First-principles data

HfTaSi₂ (space group P4/mmm, No. 123), lattice parameters set to HfTaAl₂ values
functional: PBEsol
remark: doubtful
Fermi-surface average of v_F: 4.991 10⁵ m/s

SbSO (space group I4/mmm), -2% uniaxial strain along [110]
functional: PET-MAD-S 1.6 (machine-learned potential)
remark: without LO-TO splitting
highest Γ-point phonon frequency: 536 cm⁻¹